Calculated properties

| Compound | Space group | Case | Theory | Vacuum work function [eV] |
|---|---|---|---|---|
| V9InSn2 | Cmcm | (110) surface | r²SCAN | 4.44 |
| NiAs-type SnIr (11-20) surface | - | - | r²SCAN | 4.71 |
| tetragonal AuMg (116) surface | I41/amd, No. 141 | - | r²SCAN | 3.97 |
| rhombohedral Rh3La2Ge (10-11) surface | R-3m, No. 166 | - | GGA-PBEsol | 2.93 |
| L10 HgPt (100) surface | - | - | r²SCAN | 4.40 |
| orthorhombic Mn2C (210) surface | Pnnm, No. 58 | - | r²SCAN | 4.15 |
| monoclinic Bi2InCdNa (310) surface | P2/m, No. 10 | - | r2SCAN+rVV10 | 3.94 |
| ZrRh4Ir | Cmmm | (131) surface | r²SCAN | 4.70 |
| Th3IrO4H4 | P4/mmm | (001) surface | r2SCAN+rVV10 | 3.23 |
| monoclinic Fe2CaGe2 (201) surface | C2/m, No. 12 | - | r²SCAN | 3.86 |
| tetragonal Fe3Ge (112) surface | I4/mmm, No. 139 | - | r2SCAN+rVV10 | 4.74 |
| rhombohedral Nb8TaGe (0001) surface | R-3m, No. 166 | - | r²SCAN | 4.31 |